Computed values

TiW2MoAl12 [Pmm2], neutral molybdenum-on-tungsten antisite (site 2 of 2), calculated in a cell of 32 atoms; rev-vdW-DF2; density of states N(E) averaged over approximately EF ± 0.4 eV: 0.398 states/eV per atom
HfZrNb4Al8 [P4/mmm]; BEEF-vdW; density of states N(E) averaged over approximately EF ± 0.4 eV: 0.446 states/eV per atom; ΔE_mix vs. I4/mmm ZrNb2Al4 and I4/mmm HfNb2Al4: -0.050 meV per atom
Co2AlSi2 [P-3m1]; LDA; density of states N(E) averaged over approximately EF ± 0.4 eV: 0.331 states/eV per atom
PdCu2Si [Fmmm]; r²SCAN; density of states N(E) averaged over approximately EF ± 0.4 eV: 0.301 states/eV per atom
La3In5 [Cmcm], Sn substituting for In (site 3 of 3), 1 in 20; HISS; density of states N(E) averaged over approximately EF ± 0.4 eV: 0.518 states/eV per atom
W3Al8 [C2/m]; r²SCAN; density of states N(E) averaged over approximately EF ± 0.4 eV: 0.180 states/eV per atom
YHfCu10 [Pmmm]; PBEsol; density of states N(E) averaged over approximately EF ± 0.4 eV: 0.602 states/eV per atom
YSi3 [I4/mmm]; r2SCAN-L; density of states N(E) averaged over approximately EF ± 0.4 eV: 0.371 states/eV per atom
MnSi2 [I4/mmm]; HSE12s; density of states N(E) averaged over approximately EF ± 0.4 eV: 0.259 states/eV per atom; spin polarisation in the vicinity of the Fermi level: -3.51 %; largest atomic spin magnetic moment: 2.699 μB
V5Al4 [I4/mmm], Nb substituting for V (next to 6 Al and 6 V), 1 in 15; PBEsol; density of states N(E) averaged over approximately EF ± 0.4 eV: 0.691 states/eV per atom
WMo8Pt3 [P2/m], neutral platinum vacancy (next to 12 Mo), calculated in a cell of 24 atoms; PBEsol; density of states N(E) averaged over approximately EF ± 0.4 eV: 0.899 states/eV per atom
Co4Ni3Cu3 [P3m1], platinum-on-nickel substitution (site 1 of 3), 16.7% Pt doping; MS-B86bl; density of states N(E) averaged over approximately EF ± 0.4 eV: 0.806 states/eV per atom; spin polarisation in the vicinity of the Fermi level: -59.16 %; net magnetic moment of the simulation cell (spin only): 17.31 μB; largest atomic spin magnetic moment: 1.892 μB
pyrite IrO2, selenium-on-iridium substitution, 25% Se doping; PBEsol; density of states N(E) averaged over approximately EF ± 0.4 eV: 0.550 states/eV per atom
AuCuIn [I4mm], tin-on-indium substitution, 20% Sn doping; LDA; density of states N(E) averaged over approximately EF ± 0.4 eV: 0.307 states/eV per atom
Co2HfSi2 [I4/mmm], yttrium-on-hafnium substitution, 1 out of 5; r2SCAN+SOC; density of states N(E) averaged over approximately EF ± 0.4 eV: 0.488 states/eV per atom
Zr4NbZn3 [P4/mmm], vanadium-on-niobium substitution, 1 out of 4; PBEsol; density of states N(E) averaged over approximately EF ± 0.4 eV: 0.856 states/eV per atom; spin polarisation in the vicinity of the Fermi level: -3.07 %; net magnetic moment of the simulation cell (spin only): 0.898 μB; largest atomic spin magnetic moment: 1.152 μB
Y2BiPS2 [P-4m2]; SG4 (remark: doubtful); density of states N(E) averaged over approximately EF ± 0.4 eV: 0.081 states/eV per atom; ΔE_mix vs. P4/nmm YBiS and P4/nmm YPS: -33.05 meV per atom
Ca2Pd9Bi [P4/mmm], neutral palladium vacancy (site 2 of 4), calculated in a cell of 24 atoms; r²SCAN; density of states N(E) averaged over approximately EF ± 0.4 eV: 0.537 states/eV per atom
inverse Heusler Fe2CoSi [F-43m], rhodium-on-cobalt substitution, 1 out of 8; MS0; density of states N(E) averaged over approximately EF ± 0.4 eV: 0.340 states/eV per atom; spin polarisation in the vicinity of the Fermi level: 74.24 %; net magnetic moment of the simulation cell (spin only): 40 μB; largest atomic spin magnetic moment: 2.716 μB
UFeC2 [P4/nmm]; r2SCAN+SOC; density of states N(E) averaged over approximately EF ± 0.4 eV: 1.010 states/eV per atom
MoNi4 [C2/m]; r2SCAN+rVV10; density of states N(E) averaged over approximately EF ± 0.4 eV: 1.153 states/eV per atom; spin polarisation in the vicinity of the Fermi level: -52.42 %; largest atomic spin magnetic moment: 0.805 μB
HfTa2Pt2S10 [P-1], Cl substituting for S (next to 1 Hf and 2 Ta), 1 in 20; r2SCAN+D3(BJ); density of states N(E) averaged over approximately EF ± 0.4 eV: 0.316 states/eV per atom
Ta2VPd9 [P4/mmm]; r²SCAN (remark: not the ground state); density of states N(E) averaged over approximately EF ± 0.4 eV: 0.708 states/eV per atom; spin polarisation in the vicinity of the Fermi level: 40.05 %; largest atomic spin magnetic moment: 2.314 μB
Y3Ge5 [P-62c], calcium-on-yttrium substitution, 1 out of 12; PBEsol; density of states N(E) averaged over approximately EF ± 0.4 eV: 0.340 states/eV per atom